DFT results

| formula | space group | system | method | remark | result |
|---|---|---|---|---|---|
| Pb₂B₂SiO₇ | P4̄2₁m | lattice fixed to that of Ca₂B₂SiO₇ | SCAN | - | hole mass (harmonic mean over directions) 6.845 m_e |
| KFeSe2 | C2/c | - | DFT-PBEsol | doubtful: the gap is so narrow that the bands may be inverted | hole mass (harmonic mean over directions) 0.947 m_e |
| P₄S₉ | P2₁/c | ε_[100] = +1%, uniaxial | r2SCAN+D3(BJ) | doubtful | hole mass (harmonic mean over directions) 3.448 m_e |
| CuC₂N₃ | Cmcm | +2% [001] uniaxial strain, lateral dimensions fixed | r2SCAN+D3(BJ) | doubtful: it relaxed to a cell whose proportions differ from the given one's by over 8% | hole mass (harmonic mean over directions) 1.104 m_e; energy relative to the unstrained cell 0.904 meV/atom; uniaxial stress, positive in tension 1.832 GPa |
| Pb₂ScBiO₆ | Fm3̄m | - | TM | doubtful | hole mass (harmonic mean over directions) 1.592 m_e |
| C₈H₆S₂ | P2₁/c | ε_[001] = -1.5%, uniaxial | rVV10 | - | hole mass (harmonic mean over directions) 4.248 m_e; energy relative to the unstrained cell -0.018 meV/atom; uniaxial stress, positive in tension -0.010 GPa |
| Cr₂Br₇Cl | Cm | - | r2SCAN+rVV10 | doubtful | hole mass (harmonic mean over directions) 1.232 m_e |
| C12H4Cl4S4 | P21/c | at 3 GPa | r2SCAN+D3(BJ) | doubtful | hole mass (harmonic mean over directions) 4.518 m_e |
| ScSb5Te9 | P3m1 | - | rVV10 | doubtful: the gap is so narrow that the bands may be inverted | hole mass (harmonic mean over directions) 0.118 m_e |
| Al₅GaP₅As | P1 | - | DFT (r2SCAN) | - | hole mass (harmonic mean over directions) 0.325 m_e |
| ScNbO4 | Cmmm | +1.6% uniaxial strain along [100] | HLE16 | - | hole mass (harmonic mean over directions) 2.869 m_e |
| FrLiHgS₂ | I4̄m2 | - | DFT (r2SCAN) | - | hole mass (harmonic mean over directions) 0.617 m_e; median energy of the optical transitions 6.090 eV |
| alpha-WCl₆ | - | shear strain of +2.25% between the [11̄00] and [112̄0] directions | rev-vdW-DF2 | doubtful | hole mass (harmonic mean over directions) 1.265 m_e |
| TiWO₅ | C2/c | - | DFT (LDA) | - | hole mass (harmonic mean over directions) 2.413 m_e |
| C₉H₃Cl₂NO₂S | C2/c | - | r2SCAN+D3(BJ) | doubtful | hole mass (harmonic mean over directions) 5.565 m_e |
| Al₇PAs₂Sb₄ | R3m | pressurized to 2 GPa | mTASK | - | hole mass (harmonic mean over directions) 0.329 m_e |